Compound & Space group & Method & Result & experimental value \\
\hline
orthorhombic hafnium platinum boride (Hf8Pt3B6) & No. 65 & r²SCAN & density 14.29 g/cm^3; E_hull (compound itself excluded from the hull) 88 meV per atom; energy of cohesion 7.10 eV/atom; DOS at the Fermi level 0.39 per eV per atom & - \\
orthorhombic intermetallic Lu3Co9In2 & No. 65 & r²SCAN & density 9.73 g/cm^3; E_hull (compound itself excluded from the hull) 9 meV per atom; energy of cohesion 4.51 eV/atom; DOS at the Fermi level 0.71 per eV per atom & - \\
tetragonal niobium selenide (Nb5Se4) & No. 87 & r2SCAN+rVV10 & density 7.69 g/cm^3; E_hull (compound itself excluded from the hull) 1 meV per atom; energy of cohesion 5.78 eV/atom; DOS at the Fermi level 0.52 per eV per atom & - \\
rhombohedral sodium manganese vanadium selenide (NaMnV2Se4) & No. 166 & r²SCAN & density 5.12 g/cm^3; E_hull (compound itself excluded from the hull) 21 meV per atom; energy of cohesion 4.03 eV/atom; DOS at the Fermi level 0.69 per eV per atom & - \\
C15 CeOs2 & - & r²SCAN & density 15.81 g/cm^3; E_hull (compound itself excluded from the hull) 15 meV per atom; energy of cohesion 6.96 eV/atom; DOS at the Fermi level 0.90 per eV per atom & - \\
Ag2TiF8 & P-1 & r2SCAN+U & density 3.61 g/cm^3 & - \\
EuIrAl2 & Cmcm & r²SCAN & density 7.98 g/cm^3; energy of cohesion 4.90 eV/atom; DOS at the Fermi level 0.65 per eV per atom & - \\
tetragonal zinc manganese iron sulfide (ZnMnFe2S4) & No. 121 & r²SCAN & density 3.77 g/cm^3; E_hull (compound itself excluded from the hull) 47 meV per atom; energy of cohesion 3.98 eV/atom & - \\
rhombohedral CrGeTe3 & No. 148 & r2SCAN+rVV10 & density 5.95 g/cm^3; E_hull (compound itself excluded from the hull) -44 meV per atom; energy of cohesion 3.37 eV/atom & density 6.091 g/cm³ (trigonal, 293 K, calculated from X-ray cell) \\
monoclinic Gd2OS2 & No. 14 & r²SCAN & density 6.55 g/cm^3; E_hull (compound itself excluded from the hull) 4 meV per atom; energy of cohesion 6.24 eV/atom & - \\
tetragonal LuBi2O4I & No. 123 & r²SCAN & density 8.95 g/cm^3; E_hull (compound itself excluded from the hull) -30 meV per atom; energy of cohesion 4.75 eV/atom & - \\
L21 Co2NbGa & - & r2SCAN+rVV10 & density 9.04 g/cm^3; E_hull (compound itself excluded from the hull) -119 meV per atom; energy of cohesion 5.30 eV/atom; DOS at the Fermi level 0.20 per eV per atom & - \\
orthorhombic Nb3B2C & No. 65 & r²SCAN & density 7.47 g/cm^3; energy of cohesion 7.26 eV/atom; DOS at the Fermi level 0.492 per eV per atom & - \\
YO(OH) & P21/m & r2SCAN+rVV10 & density 4.63 g/cm^3; E_hull (compound itself excluded from the hull) -26 meV per atom; energy of cohesion 6.01 eV/atom & - \\
LiLuO2 & R-3m & r²SCAN & density 7.65 g/cm^3; E_hull (compound itself excluded from the hull) 76 meV per atom; energy of cohesion 5.97 eV/atom & - \\
orthorhombic cesium cadmium tin arsenide (Cs2Cd3SnAs4) & No. 72 & r2SCAN+rVV10 & density 5.71 g/cm^3; E_hull (compound itself excluded from the hull) -16 meV per atom; energy of cohesion 2.58 eV/atom & - \\